Calculated properties

| crystal | space group | system | theory | remark | surface energy [J m⁻²] |
|---|---|---|---|---|---|
| (130) Bi3GeS6 surface | Cmc2_1, #36 | - | r²SCAN+rVV10 | perhaps lowered by a distortion | 0.3 |
| (121) Pd4Fe surface | I4/m, #87 | - | r2SCAN | - | 1.5 |
| (100) CuAgSe2 surface | C2/m, #12 | - | r2SCAN | - | 0.2 |
| HfO2 | P42/nmc | (101) surface | r2SCAN | - | 1.3 |